DFT results

With an optimally tuned hybrid (PBE-based, with a spin-orbit correction), we obtain for BiBO3 (R-3c, rhombohedral) an offset of the lowest direct gap above the band gap, calculated with the optimally tuned hybrid of 0.00 eV.